With r2SCAN+D3(BJ), we obtain for Ag$_{6}$AsPS$_{6}$ (#146) (under an applied pressure of 1.5 GPa) an electron band mass of 0.49 m_0.
With DFT (r2SCAN), we obtain for UPdPt4 (F-43m) an average DOS within approximately ±0.2 eV of the Fermi level of 0.984 states/eV per atom.